Computed values

formula  symmetry  theory  shear modulus of elasticity [GPa]  Young's modulus [GPa]  observed
HfVO3  R-3  r2SCAN+U  72  190  -
Ti2Ir3Al  C2/m  r2SCAN  109  285  -
Ir$_{6}$BeZnGa$_{4}$  P4mm  r2SCAN  106  278  -
TiTaCo3Ga  P3m1  r2SCAN  107  271  -
tetragonal molybdenum monoboride  -  r2SCAN  218  534  Young's modulus = 345 GPa (α, 298 K)
Cu2ZnSiTe4  I-4  r2SCAN  28  73  -
Co16Al14SiB  Cm  PBEsol  108  274  -
ZrRuB  P-62m  r2SCAN  151  373  -
Cs$_{2}$LiCuMg$_{2}$Te$_{4}$  C222  r2SCAN+rVV10  15  37  -
RbBaTaO$_{4}$  P4/nmm  r2SCAN  48  122  -
Rb4Na2Li2SrCa7I24  P1  r2SCAN+rVV10  6  16  -
Ba$_{2}$Pd$_{3}$  Cmce  r2SCAN  18  49  -
In7Ga5S18  Cm  r2SCAN+rVV10  18  46  -
Nb$_{3}$P$_{2}$N$_{2}$  P-6m2  r2SCAN  127  322  -
Na$_{3}$Dy$_{4}$Cu$_{24}$PtO$_{32}$  Cm  r2SCAN+U  45  124  -
GdAg$_{24}$AlRh$_{6}$F$_{48}$  P-1  r2SCAN  10  29  -
RuO4  I-43m  PBEsol  2  5  -
K2Sc12Ge3S12  C2/m  r2SCAN  39  96  -
Bi$_{12}$TiO$_{20}$  I23  r2SCAN  32  81  -
Cu$_{9}$Al  Pmmn  r2SCAN  52  140  -
Sr$_{2}$CdTeO$_{6}$  P2$_{1}$/c  r2SCAN  53  139  -
Sc$_{2}$Ti$_{2}$O$_{7}$  Fd-3m  r2SCAN  107  275  -
platinum monosilicide  P2$_{1}$2$_{1}$2$_{1}$  r2SCAN  74  196  -
Ba$_{2}$LaCeTi$_{2}$N$_{6}$  P2$_{1}$  r2SCAN  41  107  -
K2Pt8P  Amm2  PBEsol  60  159  -
GaCuLa4As2F2  No. 194  r2SCAN  33  87  -
SrNdScGeO6  Pc  r2SCAN  96  244  -
Y2ThNi2  C2/m  r2SCAN  29  77  -
Na$_{2}$LiYIn$_{2}$S$_{6}$  C2/m  r2SCAN  32  79  -
SrAl$_{3}$  Cmcm  r2SCAN  33  82  -
Tl$_{9}$GaTi$_{3}$O$_{12}$  Pm  r2SCAN  13  32  -
NaHf2Ta4Bi2  I4/mmm  r2SCAN  25  67  -